Computed values

compound, space group, theory, largest persistent d-electron local moment in the paramagnet [μB], largest instantaneous d-shell magnetic moment [μB], mass enhancement m*/m
WNbB2, "Amm2, No. 38", PBEsol+DMFT, 0.095, 1.677, 1.032